{"compound": "amorphous InGaZnO₄ with a low mass density of 5.24 g cm⁻³", "system": "Zn atom (bonded to 4 O; 3.19 Å from the defect) at an O vacancy holding two H (charge +2; as one H on metal and a hydroxyl; the missing O was bonded to 2 Ga and 2 Zn; nearest metals Ga at 1.8 Å, Ga at 1.9 Å, Zn at 2.6 Å, Zn at 3.4 Å and Zn at 3.6 Å)", "method": "r²SCAN", "remark": "such values missed their lab check; a learned potential made the glass; includes a lasting rearrangement of the glass; the sign means little, as η is near 1", "quadrupole coupling C_Q of ⁶⁷Zn [MHz]": -33.0, "field-gradient asymmetry η": 0.92}